First-principles data

DFT-PBEsol run on Zr3O (P6322), Sc substituting for Zr, 1 in 18 finished: DOS within ~0.4 eV of E_F = 0.713 states/eV per atom
DFT-HSE06 run on A15 Ti3Au, point defect Ni_Au, 25% Ni finished: DOS within ~0.4 eV of E_F = 0.713 states/eV per atom
optB88-vdW run on MoReS3Se (Cm, No. 8), point defect Mo_Re[0] (next to 6 S), 24-atom cell (remark: doubtful: the average over energy may be far from the value at the Fermi level itself, and can even change the other way) finished: DOS within ~0.4 eV of E_F = 0.445 states/eV per atom
DFT-PBEsol run on Ta2Mo9 (P-1, No. 2) (remark: doubtful: it relaxed to a cell whose proportions differ from the given one's by over 8%) finished: DOS within ~0.4 eV of E_F = 0.522 states/eV per atom, G_H = 120.8 GPa, VRH Young's modulus = 315.2 GPa, Voigt-Reuss-Hill Poisson ratio ν_VRH = 0.304, longitudinal sound speed in the polycrystalline material = 6.036 km s⁻¹, speed of sound (shear waves, polycrystal) = 3.201 km s⁻¹
TM run on luzonite Cu3AsS4, point defect Te_As, 1 in 5 finished: DOS within ~0.4 eV of E_F = 0.316 states/eV per atom
HISS run on Co7Ag5Cu2 (P3m1, No. 156), point defect Ni_Co (site 1 of 7), 14.3% Ni finished: DOS within ~0.4 eV of E_F = 0.273 states/eV per atom, spin polarization near E_F = -16.99 %, net magnetic moment of the simulation cell (spin only) = 13.35 μ_B, maximum local spin moment = 2.346 μ_B
TPSS run on V6CrGe (Pm-3, No. 200), point defect H_i[0], 32-atom cell finished: DOS within ~0.4 eV of E_F = 0.897 states/eV per atom
DFT-PBEsol run on Hf5TaC4N2 (P-3m1, No. 164) finished: DOS within ~0.4 eV of E_F = 0.195 states/eV per atom
HSE12 run on Ca2Pd4AlGe3 (P-4m2, No. 115) finished: DOS within ~0.4 eV of E_F = 0.375 states/eV per atom
WC run on zinc (Zn) (R-3m, No. 166) finished: DOS within ~0.4 eV of E_F = 0.264 states/eV per atom
v2-sregTM run on Hf5Sb3 (Fmmm, No. 69), point defect Vac_Sb[0] (10-fold site), 32-atom cell finished: DOS within ~0.4 eV of E_F = 0.663 states/eV per atom
r2SCAN+rVV10+SOC run on Ru5NiAl6 (P4/mmm, No. 123), point defect Au_Ru (site 2 of 3), 1 in 20 finished: DOS within ~0.4 eV of E_F = 0.557 states/eV per atom
r2SCAN+D3(BJ)-ATM run on BaTi4S8 (R-3m, No. 166) finished: DOS within ~0.4 eV of E_F = 0.521 states/eV per atom
BEEF-vdW run on Mg3Y3Ir2Zn (P31m, No. 157), point defect Ta_Y, 1 in 9 finished: DOS within ~0.4 eV of E_F = 0.685 states/eV per atom
HSE06+D3(BJ) run on Sb4As2Te3Se (Cm, No. 8) finished: DOS within ~0.4 eV of E_F = 0.108 states/eV per atom
DFT-PBEsol run on Ta2AgAl3 (P63/mmc, No. 194) finished: DOS within ~0.4 eV of E_F = 0.315 states/eV per atom, G_H = 104.2 GPa, VRH Young's modulus = 258.6 GPa, second-order elastic constant C11 = 297.9 GPa, second-order elastic constant C12 = 85.72 GPa, second-order elastic constant C13 = 99.04 GPa
DFT-HSE06 run on Ba2Ag3GaSn4 (P-4m2, No. 115), point defect Cd_Ag (4-fold site), 1 in 12 finished: DOS within ~0.4 eV of E_F = 0.325 states/eV per atom
DFT-r2SCAN run on ScIn3Bi2O4 (Amm2) finished: DOS within ~0.4 eV of E_F = 0.232 states/eV per atom
DFT-PBEsol run on La2PtAs2 (P63/mmc, No. 194), point defect Bi_As (6-fold site), 1 in 12 finished: DOS within ~0.4 eV of E_F = 0.238 states/eV per atom
optB88-vdW run on Ba2Ga3Sn5 (C222, No. 21), point defect Al_Sn (site 1 of 4), 1 in 15 finished: DOS within ~0.4 eV of E_F = 0.441 states/eV per atom
DFT-PBEsol run on Y2Rh3Au (R-3m, No. 166), point defect Pd_Au, 1 in 4 finished: DOS within ~0.4 eV of E_F = 0.774 states/eV per atom
vdW-DF-C09 run on WSi (P4/nmm, No. 129) finished: DOS within ~0.4 eV of E_F = 0.284 states/eV per atom
DFT-HSE06 run on Mg2Cu3P (P63/mmc, No. 194), point defect Ag_Mg, 1 in 12 finished: DOS within ~0.4 eV of E_F = 0.151 states/eV per atom
DFT-HSE06 run on Ti6CSb (R-3, No. 148), point defect As_Sb, 1 in 4 finished: DOS within ~0.4 eV of E_F = 0.425 states/eV per atom
HISS run on Zr5Ge3N (P63/mcm) finished: DOS within ~0.4 eV of E_F = 0.334 states/eV per atom
optPBE-vdW run on WC-type tungsten mononitride, point defect La_W, 5.56% La finished: DOS within ~0.4 eV of E_F = 0.272 states/eV per atom
DFT-PBEsol run on NbMoF6 (P4/mmm, No. 123) (remark: doubtful) finished: DOS within ~0.4 eV of E_F = 0.318 states/eV per atom, spin polarization near E_F = -89.59 %
DFT-HSE06 run on Pd3AuSb8 (R-3, No. 148), point defect In_Sb (next to 1 Au, 2 Pd and 1 Sb), 1 in 16 finished: DOS within ~0.4 eV of E_F = 0.289 states/eV per atom
DFT-r2SCAN run on Mg2ScGe (P4/mmm, No. 123), point defect Mg_Ge[0], 32-atom cell finished: DOS within ~0.4 eV of E_F = 0.372 states/eV per atom
DFT-PBEsol run on LaRhGa (P63/mmc, No. 194), point defect Vac_La[0], 24-atom cell (remark: doubtful: the average over energy may be far from the value at the Fermi level itself, and can even change the other way) finished: DOS within ~0.4 eV of E_F = 0.677 states/eV per atom
TM run on RuRh2NiAl4 (Amm2, No. 38), point defect Ni_Rh[0] (site 1 of 2), 32-atom cell finished: DOS within ~0.4 eV of E_F = 0.354 states/eV per atom
r2SCAN+D3(BJ) run on HfMoPt4Si6 (Pm, No. 6), point defect Ga_Si (next to 2 Hf, 2 Mo and 2 Pt), 1 in 12 finished: DOS within ~0.4 eV of E_F = 0.296 states/eV per atom